FrCOF₃ [P2₁/c, #14] by r2SCAN meta-GGA -> distance between the nearest carbon and oxygen atoms 1.22 Å, distance between the nearest carbon and fluorine atoms 1.41 Å, distance between the nearest francium and oxygen atoms 3.14 Å